SnAs2S (P21/m) was studied in r2SCAN+rVV10 (remark: or more), where its maximum eigenvalue of the hole effective-mass tensor equals 50 m0.

Within HSE06+D3, Bi2S2IBr (Pmm2) is found to have a ΔEf of -0.47 eV atom⁻¹.

Within linear response in PBEsol, YScB4 (P6/mmm) is found to have an electron-phonon interaction constant λ of 0.35.

Within r2SCAN+rVV10, Cs2Hg3Ge2S8 (P-1) is found to have a density ρ of 5.06 g/cm³, a signed distance to the hull of all other phases (positive above) of -1 meV atom⁻¹ and a cohesion energy of 3.10 eV atom⁻¹.

KNa2Nb2O4 (R-3m) was studied in r²SCAN, where its density ρ equals 4.63 g/cm³, its cohesion energy equals 5.10 eV atom⁻¹ and its total DOS at the Fermi energy equals 0.039 per eV per atom.

LiNi3Sn2 (P6/mmm) was studied in GGA-PBEsol, where its resistivity of a square wire of width 8 nm at 300 K equals 11.7 μΩ cm.

Within PET-OMat, anharmonic (SCPH), static frequency at 300 K, on a structure that the potential relaxed and DFT didn't, hexagonal Ca3GeO (P-62c) (temperature: 300) is found to have a static SCPH frequency of the lowest zone-center optical mode at 300 K using an MLIP of 21 cm-1.

YRh6Si4 (P-6m2) was studied in r²SCAN, where its net magnetic moment μ equals 0.00 μ_B/atom.

rhombohedral Al2HfSc2C3O2 (R3m) was studied in r²SCAN, where its density ρ equals 5.48 g/cm³, its signed distance to the hull of all other phases (positive above) equals 48 meV atom⁻¹, its cohesion energy equals 6.73 eV atom⁻¹ and its total DOS at the Fermi energy equals 0.05 per eV per atom.

Within LDA, hexagonal LaGeSi (P-6m2) is found to have a calculated E_gap of 0.00 eV.

Within vdW-DF3-opt2, orthorhombic CdBiO2I (Cmc21) is found to have a ΔEf of -1.10 eV atom⁻¹.

Within r²SCAN, Sn5O2(PO4)2 (C2) is found to have a calculated E_gap of 2.07 eV.

Within PBEsol, quasi-harmonic to first order, monoclinic Zr3C2 (C2/c) is found to have a mean linear thermal expansivity at 300 K calculated with the PBEsol functional of 5.0 ppm/°C, a PBEsol mean coefficient of linear thermal expansion (CLTE) between 300 and 1000 K of 6.0 ppm/°C, a PBEsol Grüneisen parameter γ at 300 K of 1.14 and a (∂P/∂T)_V at 300 K from PBEsol of 2.47 MPa/K.

Within r²SCAN, trigonal V8Cd5Li4O27 (P3) is found to have a cell volume per atom of 10.9 Å^3/atom.

Within r2SCAN+rVV10, monoclinic Hg3SiF6 (P2/m) is found to have a ΔEf of -2.28 eV atom⁻¹.

monoclinic BiPbO2I (C2/m) was studied in HSE, where its calculated direct gap Eg^dir equals 2.85 eV and its density ρ equals 8.37 g/cm³.